Formula & Symmetry & System & Theory & Remark & Result \\
\hline
Ga on As's site near the interface of HfO2 on GaAs(110) & - & 3.1 Å into the GaAs from interface 1, the upper (110) face of GaAs against HfO2, at a site bonded to 4 Ga & HSE & one site in one model & net spin moment (charge state -2) 0.00 μB; length of the Ga atom's shortest bond, to Ga (charge state -2) 2.365 Å; intrinsic atomic orbital (IAO) charge of the Ga atom (charge state -2) -0.38 e \\
w-Al$_{0.67}$Sc$_{0.33}$N(0001) capacitor (Pt(111) electrodes, shorted, V = 0) & - & 8 cation planes thick, ordered alloy with zigzag chains of the rarer cation, fcc Pt strained to fit the film, single domain, with 1/3 F added for each outermost cation at its top interface & LDA on r2SCAN+rVV10 geometries & not checked against measurements; an interface reacted; such voltages were far off in lab checks, mostly with the wrong sign & built-in voltage (top electron barrier minus bottom, at zero displacement field) -0.43 V \\
polar o-HfO$_{2}$ co-doped on the cation sublattice with Al (3.12%) and P (3.12%) & - & stress-free, one quasi-random Hf30AlPO64 cell, lowest unconstrained path found for polarization reversal in 32 formula units & r2SCAN+rVV10 & not checked against measurements; a more distorted form of the stress-free polar phase is lower & switching barrier 33.1 meV per formula unit \\
hexagonal GeO$_{2}$ & - & Ge-site Y (Y$_{\mathrm{Ge}}$), charge 0, spin 1/2, about C1 symmetry, nucleus: Ge with 4 O at 1.70 to 1.77 Å, 4.03 Å from the atom with the most spin & PBEsol on HSE06 geometries & a lower, rearranged state exists; the isotropic part lacks core polarization & isotropic ⁷³Ge hyperfine coupling a 4.34 MHz; axial ⁷³Ge hyperfine coupling b (A∥ = a + 2b) -0.14 MHz \\
amorphous In-Ga-Zn oxide (In:Ga:Zn = 2:3:1) & - & O atom (bonded to 3 Ga; 2.84 Å from the defect) at an O vacancy holding one H (charge -1; as H on metal; the missing O was bonded to 2 In and 2 Ga; nearest metals In at 1.6 Å, In at 2.1 Å, Ga at 2.2 Å, Ga at 2.3 Å and Zn at 3.4 Å) & r²SCAN & such values missed their lab check; a learned potential made the glass; metals trap two of the electrons, and in HSE06 such forms are almost never as stable as charge +1 & quadrupole coupling C_Q of ¹⁷O 5.66 MHz; field-gradient asymmetry η 0.24 \\
HfN & Fm$\bar{3}$m, cubic & Ar$_{\mathrm{i}}$ migration, at rest Ar takes a site of N and pushes that atom out & RPBE + harmonic transition-state theory on rescaled r2SCAN geometries and vibrations & not checked against measurements; the small cell strains the interstitial, raising its energy; the small cell strains the saddle, raising its energy; one saddle of the network is mostly a move of host atoms, with an assumed prefactor; most of the impurity would be trapped at vacancies, so a measured diffusivity would be lower & log10 of the diffusivity in m²/s (100 °C) -33.0; log10 of the diffusivity in m²/s (400 °C) -21.3; log10 of the diffusivity in m²/s (800 °C) -15.8; activation energy of diffusion (Arrhenius slope at 400 °C) 1.95 eV; log10 of the diffusion prefactor D0 in m²/s (400 °C) -6.7 \\
Ir(Me-amd)(CO)$_{2}$(ads) → Ir(CH$_{3}$NC(CH$_{3}$)NCH$_{2}$)(CO)$_{2}$(ads) + H(ads) on the Ir(111) surface precovered with 5.6 CO per nm² & - & 1.61 nm² cell, Me-amd: N,N'-dimethylacetamidinate & harmonic transition-state theory on r2SCAN+rVV10//rev-vdW-DF2 & the same calculation in rev-vdW-DF2 missed its lab check on clean surfaces' barriers; may be too fast, as any rise to the separated fragments isn't counted & log10 of the forward rate constant in s⁻¹ (200 °C) 5.1; log10 of the forward rate constant in s⁻¹ (300 °C) 6.1; log10 of the forward rate constant in s⁻¹ (400 °C) 6.9 \\
bare ruthenium (0001) substrate & - & band of the C-H stretch of CH3 bonded to N (the lower in wavenumber of 2 such; 2 modes per cell) at the reacting site before the step NMe2* → NMe* + CH3* (earlier: NMe2 is adsorbed alone), 1.0 nm² cell & rev-vdW-DF2 & - & mean length of the stretching bonds 1.121 Å \\
SiH$_{3}$CH$_{3}$* → SiH$_{2}$CH$_{3}$* + H* step on Si-terminated Mo$_{3}$Si(110) at a CH$_{3}$ precoverage of 7.4 nm⁻² & - & 1.35 nm² cell & rev-vdW-DF2 & this method missed its lab check on clean surfaces' barriers; the layer has a lower arrangement that the search missed; the layer rearranges into a higher form than its reference, and a lower one may exist & energy of the transition state less that on the clean surface, both relative to the gas 1.06 eV \\
amorphous InGaZnO$_{4}$ surface carrying 6.9 × 10¹⁴ OH/cm² & - & band of the Si-O stretch of O bonded to Ga and Si (mixed with the Ga-O stretch of O bonded to Ga and Si; 2 modes per cell) at the reacting site after the step O-H* + O-SiMe2(NMe2)* → (O)2SiMe2* + HNMe2 (earlier: SiMe2(NMe2)2 binds at O-H and loses NMe2 as HNMe2), 1.2 nm² cell & r2SCAN+rVV10 & not checked against measurements; one small patch, and a learned potential made the glass; the product may have lower forms & infrared intensity (per cell, field normal to the surface) 140 km/mol \\
Cl-covered diamond(100) at 19.8 Cl atoms/nm², starting from the clean (2×1) symmetric-dimer surface & - & reaction 1/2 Cl2(g) → Cl(surface), 1.01 nm² cell & RPBE//r2SCAN+rVV10 & r2SCAN+rVV10 missed its lab check on metals; a rebuilt layer, which a real surface needn't reach; r2SCAN+rVV10's magnetism here may be an artefact & mean reaction energy (from zero up to this coverage) -0.24 eV; mean reaction energy (from 15.8 per nm² up to this coverage) 1.28 eV \\
amorphous In-Zn oxide (In:Zn = 1:2) & - & O atom (bonded to 2 In and 2 Zn; 3.45 Å from the defect) at interstitial H (charge +1; as a hydroxyl; nearest metals Zn at 2.2 Å, Zn at 2.5 Å, In at 2.6 Å, In at 2.6 Å and In at 2.8 Å) & r²SCAN & not checked against measurements; a learned potential made the glass; without the cell's charged background, about 0.2 eV higher per unit of positive charge; with the core hole its sign may differ & initial-state O 1s binding-energy shift (relative to its element's mean in the defect-free film) 0.33 eV; initial-state O 1s binding-energy shift (relative to the same atom without the defect) 0.06 eV \\
amorphous In-Ga-Zn oxide (In:Ga:Zn = 3:1:2) & - & In atom (bonded to 5 O; to 6 O without the defect; 2.09 Å from the defect) at an O vacancy with one H 2.8 Å away (charge -1; as H on metal; the missing O was bonded to 2 In, 1 Ga and 1 Zn; the metals nearest to the vacant site are In at 1.5 Å, In at 2.1 Å, Zn at 2.2 Å, Ga at 2.2 Å and Ga at 3.4 Å) & HSE06 on r2SCAN geometries & such values missed their lab check, which had only other elements; a learned potential made the glass; metals trap two of the electrons, and in HSE06 such forms are almost never as stable as charge +1 & quadrupole coupling C_Q of ¹¹⁵In 178 MHz \\
atomic Zn on a single PtS$_{2}$ sheet (1T polytype, isolated adatom) & - & - & transition-state theory on r2SCAN+rVV10 & this method missed its lab check on barriers; only a scale, as the barrier is under 3 kT & rate per path of hopping in the easiest direction (400 °C) 7.2e+11 s⁻¹ \\
β-Ga$_{2}$O$_{3}$ & - & Ga-site Pd (Pd$_{\mathrm{Ga}}$), on the Ga site with 6 O neighbours at a mean 2.00 Å, net spin 1 μB at charge 0 and 2 μB at charge -1 & HISS & the host also self-traps holes; such values missed their lab check & vertical emission energy if radiative (hole capture at charge -1) 2.14 eV; vertical photoionization energy (hole release from charge 0) 4.98 eV \\
4H-SiC & - & C-on-Si antisite defect neighboring Si-site vanadium, 4H polytype, charge -1, spin 1, on the quasi-cubic site of Si and the quasi-cubic site of Si, about C1 symmetry, nucleus: V with 4 C at 2.01 to 2.05 Å, part of the defect and with the most spin & DD-PBE0 on HSE06 geometries & - & net spin on the atom (in its Voronoi cell) 1.822 electrons \\